Formula  Symmetry  Case  Theory  Remark  Result
ordered K$_{0.5}$Na$_{0.5}$TlO  Cm  -  HSE06  -  lowest optical phonon frequency at Γ (imaginary shown as negative) 52.51 cm⁻¹
magnesium vanadium oxide MgV$_{2}$O$_{6}$  C2/m  -  HSE06  -  calculated direct gap E$_{g}$,dir 4.466 eV
sodium oxide NaO$_{3}$  Imm2  -  MS0  doubtful: it includes the strain energy of another functional's geometry  E$_{form}$ -0.61 eV/atom
Ag2 Au1 S4 Ti1 Tl1  P$\bar{4}$2m  -  HSE12  -  volume 26.1 Å³/atom
ordered RbCl$_{0.25}$Br$_{0.75}$  Pm$\bar{3}$m  ε = +2.4% along [110], all other strain components zero  HSE06  -  mean nearest-neighbor separation 3.452 Å; smallest first-neighbour distance of chlorine 3.452 Å; distance from Cl to its farthest first-shell neighbor 3.494 Å
niobium rhodium silicide Nb$_{2}$RhSi$_{2}$  P4/mbm  -  PET-OMat-S (machine-learned potential)  -  bulk elastic modulus 190 GPa
Be3 Cd1 Se1 Te3  R3m  -  r2SCAN  without LO-TO splitting  highest phonon wavenumber at q = 0 (without LO–TO splitting) 532 cm⁻¹
Ge1 Mg1 Rb2 Te4  I$\bar{4}$2m  -1.6% isotropic strain within the (100) plane  r2SCAN  -  volume 35.1 Å³/atom
beryllium zinc selenide Be$_{4}$ZnSe$_{5}$  I$\bar{4}$m2  -  r2SCAN+rVV10  -  calculated band gap 2.96 eV
Ni5AuSn6  R-3  -  r2SCAN+rVV10  -  DOS near E$_{F}$ (about ±0.4 eV) 0.448 states/eV per atom; mixing enthalpy with respect to P63/mmc AuSn and P63/mmc NiSn -0.560 meV/atom
NaBaP  P-62m  -  PET-OMAD-S (machine-learned potential)  -  bulk elastic modulus 35 GPa
Zr2Ti3VO2  Imm2  -2.4% uniaxial strain along [010]  WC  -  calculated band gap 0.00 eV
Ga5N2PSbAs  Cm  -  optB86b-vdW  doubtful: it includes the strain energy of another functional's geometry  E$_{form}$ -0.14 eV/atom
In-Sn-Bi compound In$_{2}$SnBi$_{2}$  C2/m  -0.5% isotropic strain within the (100) plane  PET-MAD-S 1.6 (machine-learned potential)  doubtful: it relaxed to a cell whose proportions differ from the given one's by over 8%; without LO-TO splitting  highest phonon wavenumber at q = 0 (without LO–TO splitting) 140 cm⁻¹
SnPbSi2O8  Cmmm  -  SCAN  -  direction-averaged hole mass m$_{h}$ (harmonic mean) 1.469 m_e
ordered Si$_{0.5}$Ge$_{0.5}$  P$\bar{4}$m2  +2% uniaxial deformation along [100]  r2SCAN  -  ΔE vs. the undeformed cell 3.953 meV/atom; uniaxial stress (tension positive) 3.113 GPa
InAl3AsSb3  R3m  on the lattice of InAl3PSb3  PET-OMat-S (machine-learned potential)  -  lowest optical phonon frequency at Γ (imaginary shown as negative) 44.86 cm⁻¹
MgCdCuInSe4  Cm  -  SG4  -  E$_{form}$ -0.58 eV/atom
Cd1 S1 Se2 Zn2  Cm  -  AM05  doubtful: it includes the strain energy of another functional's geometry  E$_{form}$ -0.64 eV/atom
Au3GaAlSb5  R3m  on the lattice of In3GaAlSb5  r2SCAN+SOC  -  DOS near E$_{F}$ (about ±0.2 eV) 0.592 states/eV per atom
Sr2AuSb  Amm2  -  PET-OMAD-S (machine-learned potential)  -  volume 30.7 Å³/atom
CuTe2S  Cm  -  r2SCAN+SOC  -  E$_{form}$ -0.01 eV/atom
ordered TiS$_{1.5}$Te$_{0.5}$  P3m1  -  rVV10  -  density ρ 4.020 g/cm3; mean nearest-neighbor separation 2.502 Å; a-axis lattice constant 3.526 Å; cell parameter along the c axis 12.26 Å; mean Ti-site bond distance (CN = 6) 2.539 Å
lutetium tungsten nitride LuWN$_{3}$  P2$_{1}$/m  -  PBEsol  -  volume 14.6 Å³/atom